InTi4S8(0001) slab in R-3m, no. 166 by DFT-r2SCAN -> work function 4.6 eV
CrRe2N2(0 1 3) slab in Pbcm, no. 57 by DFT-r2SCAN -> work function 4.8 eV
TaNi2Ru in Ama2, (140) surface, no spin by DFT-r2SCAN -> work function 4.6 eV
FeB-type zirconium monosilicide(2 1 0) slab by DFT-PBEsol -> work function 4.2 eV
CaCoSi2(1 0 0) slab in Pbcm, no. 57, non-spin-polarized by DFT-r2SCAN -> work function 3.7 eV
Sc3Cu5(1 0 4) slab in P4/mmm, no. 123 by DFT-r2SCAN -> work function 3.8 eV
In3Te2(0001) slab in P-3m1, no. 164 by r²SCAN+rVV10 -> work function 5.2 eV
RuAl3Ge2 in Pbcn, (100) surface by DFT-r2SCAN -> work function 4.7 eV
YFe3Si2(20-21) slab in P6/mmm, no. 191 by DFT-r2SCAN -> work function 3.8 eV
Hf2S in P63/mmc, (0001) surface by r²SCAN+rVV10 -> work function 5.1 eV
ErPdGa2(1 1 2) slab in Cmcm, no. 63 by DFT-r2SCAN -> work function 4.1 eV
LiPt4CuZnAl(1 1 3) slab in P4/mmm, no. 123 by DFT-PBEsol -> work function 4.7 eV
Hf2Cu2Ga3(1 1 2) slab in Cmcm, no. 63 by DFT-r2SCAN -> work function 4.5 eV
Mo3In in Pm-3n, (211) surface by DFT-r2SCAN -> work function 4.3 eV
Lu6MgPt7 in R-3, (8-3-52) surface by DFT-r2SCAN -> work function 3.4 eV
BeZnGe2As4(1 1 0) slab in P-42c, no. 112 by DFT-r2SCAN -> work function 5.2 eV
IrSn4 in P3121, (01-12) surface by DFT-r2SCAN -> work function 4.3 eV
Hf3Ta2Si3N(10-10) slab in P63/mcm, no. 193 by DFT-r2SCAN -> work function 4.7 eV
Sc2Co3Ga(01-12) slab in R-3m, no. 166 by DFT-r2SCAN -> work function 3.8 eV
Co2GeAs3(1 0 0) slab in P21, no. 4 by DFT-r2SCAN -> work function 4.8 eV
hexagonal Laves phase zirconium dialuminide(11-22) slab by DFT-r2SCAN -> work function 4.0 eV
Sc3SbSe2(1 0 -1) slab in C2/c, no. 15 by DFT-r2SCAN -> work function 3.4 eV
Ba2Au12Ge7(3-2-11) slab in P-3, no. 147 by DFT-r2SCAN -> work function 4.2 eV
Ta3NbSi2(1 0 0) slab in Fmm2, no. 42 by DFT-r2SCAN -> work function 4.5 eV